First-principles data

Formula & Symmetry & System & Method & Total magnetic moment per atom [μ_B/atom] \\
\hline
Cu$_{4}$PdO$_{8}$ & F$\bar{4}$3m, cubic & - & DFT-HSE06 & 0.46 \\
Co$_{3}$Si & Cmcm, orthorhombic & (110) surface, 14.2 Å film & BLYP & 0.77 \\